Formula  Symmetry  Case  Theory  Remark  Result
Nb2S8SnTi  P-1, #2  -  r2SCAN+D3(BJ)  -  longest S bond length in the first coordination shell 2.565 Å
Ac4Se3STe2  Cm  +1% uniaxial strain along [010]  DFT-PBEsol  -  longest S bond length in the first coordination shell 3.004 Å; mean ε_trans -0.401 %
Au2C2N2OS  Pm, #6  +3% isotropic strain within the (001) plane  HSE06+D3  -  longest S bond length in the first coordination shell 1.555 Å
Pb3S2Se  C2/c, #15  -2.4% isotropic strain within the (001) plane  DFT (r2SCAN)  -  longest S bond length in the first coordination shell 3.015 Å; εzz (z normal to the (001) plane) 2.458 %
ordered MgS0.25Te0.75  Cm, #8  +2% isotropic strain within the (001) plane  DFT (r2SCAN)  -  longest S bond length in the first coordination shell 2.581 Å; εzz (z normal to the (001) plane) -2.381 %
InS (indium(II) sulfide)  Pnnm, #58  +0.8% isotropic strain within the (001) plane  DFT (r2SCAN)  -  longest S bond length in the first coordination shell 2.557 Å; εzz (z normal to the (001) plane) -0.260 %
Mg2Zn2S3Te  Amm2  at 4 GPa  hybrid DFT (HSE06)  -  longest S bond length in the first coordination shell 2.461 Å; volume change -6.003 %
chalcopyrite CuGaS2  I-42d  +1.5% biaxial strain in the (001) plane  hybrid DFT (HSE06)  doubtful: two programs disagree under PBEsol  longest S bond length in the first coordination shell 2.342 Å
alpha-stannous sulfide  Pnma, #62  -2.4% isotropic strain within the (010) plane  DFT (r2SCAN)  -  longest S bond length in the first coordination shell 2.649 Å
S2Sb  C2/m, #12  +1% isotropic strain within the (001) plane  r2SCAN+D3(BJ)  -  longest S bond length in the first coordination shell 2.732 Å; εzz (z normal to the (001) plane) -0.473 %
SO2 (sulfurous anhydride)  Aea2, #41  under 2 GPa pressure  HSE06+D3  -  longest S bond length in the first coordination shell 1.423 Å; volume change -15.59 %
S2Sc3Se2  C2/m, #12  +1% isotropic strain within the (001) plane  DFT (r2SCAN)  -  longest S bond length in the first coordination shell 2.639 Å; εzz (z normal to the (001) plane) -0.485 %
Cd4HgS4Te  Imm2  +1% biaxial strain in the (001) plane  hybrid DFT (HSE06)  -  longest S bond length in the first coordination shell 2.584 Å; εzz (z normal to the (001) plane) -1.462 %
Cu2SnS3  Imm2  +1% biaxial strain in the (001) plane  DFT (r2SCAN)  -  longest S bond length in the first coordination shell 2.518 Å; εzz (z normal to the (001) plane) -1.300 %